First-principles data

When BaRbAs (Pnma, #62) is calculated with r2SCAN+rVV10, the electron effective mass me* along the a direction is 0.19 m_0, the conduction-band effective mass along b is 0.29 m_0 and the me*[001] is 0.31 m_0.
We ran r2SCAN on Mo₂NbTa₈ (C2/m, #12) and found that its Ta 5d PDOS at EF (states/eV/Ta atom) is 0.86, its Nb 4d PDOS at EF (states/eV/Nb atom) is 1.11 and its Mo 4d PDOS at EF (states/eV/Mo atom) is 0.59.
We ran HSE06 on NaBa2CeS4 (P2/m) and found that its theoretical min. direct gap is 2.42 eV.
When CdMgO₂ (Pmmn, #59) is calculated with r2SCAN, the volume is 11.3 Å³ per atom.
We ran r2SCAN on InCa₂Si₂ (P4/mbm, #127) and found that its reflection dip wavelength λ_dip is 610 nm and its reflectance R(λ_dip) is 42 %.
When IrTi₄S₈ (C2/m, #12) is calculated with r2SCAN, the Fermi-level density of states g(EF) in the presence of SOC is 0.48 per eV per atom and the E_coh with spin-orbit coupling is 5.11 eV per atom.
We ran r2SCAN on MnPd4PtP (P4/mmm) and found that its local magnetic moment on Mn is 4.23 Bohr magnetons, its local magnetic moment on Pd is 0.06 Bohr magnetons and its local magnetic moment on Pt is 0.15 Bohr magnetons.
We ran r2SCAN on ZnIrNi (I4mm, #107) and found that its Vzz at the Ni nucleus is -0.59 ×10²¹ V/m², its EFG asymmetry (Ni) is 0.00, its absolute value of the nuclear quadrupole coupling constant of nickel is 2.30 MHz, its highest Ni NQR frequency is 1.15 MHz, its Vzz at the Zn nucleus is -2.67 ×10²¹ V/m² and its EFG asymmetry (Zn) is 0.00.
We ran r2SCAN+rVV10 on InNa₆Br₈ (Fm3̄m, #225) and found that its convex hull distance ΔE_hull is 40 meV/atom, its atomisation energy per atom is 3.00 eV per atom and its density is 3.61 g/cm^3.
We ran r2SCAN+rVV10 on Pb₂FeC₆N₆ (P3̄, #147) and found that its volume is 15.4 Å³ per atom.
When Ra2ScNbO6 (Fm-3m) is calculated with r2SCAN, the non-SOC r2SCAN band gap is 3.22 eV.
We ran r2SCAN on VNa₆O₅Br (F4̄3m, #216) and found that its theoretical E_gap is 3.03 eV.
We ran r2SCAN shifted to the HSE06 gap + SOC on GaInZnTe₄ (I4̄, #82) and found that its real part of the refractive index at 589 nm with the electric field perpendicular to c is 3.50 and its refractive index along the c axis at 589 nm is 3.53.
When Ga₂CuY (Cmcm, #63) is calculated with r2SCAN, the absorption cross section per particle volume (C_abs/V) for a small sphere immersed in water, 400 to 700 nm is 13 μm²/μm³ and the absorption cross section per particle volume (C_abs/V) for a small sphere immersed in water, 700 to 1350 nm is 4.4 μm²/μm³.
When TiZr₂HfN (P4/mmm, #123) is calculated with r2SCAN, the unscreened Drude ħω_p is 3.00 eV, the lowest of the three principal unscreened plasma energies is 2.92 eV, the energy of the lowest-lying plasmon is 17.07 eV, the plasmonic FOM (−Re ε/Im ε) at 633 nm is 0.03, the solar absorptance of an opaque sample is 44 % and the light transmittance τv of a 10 nm layer is 29 %.
When InSb (P4₂/mnm, #136) is calculated with r2SCAN+rVV10, the ab-plane hole mass is 0.40 m_0 and the effective mass of holes in the c direction is 0.70 m_0. Experimentally, InSb (F-43m) has a hole mass of 0.4 m_e (density-of-states). Experimentally, InSb (phase not stated) has a hole mass of 0.4 m_e (4 K).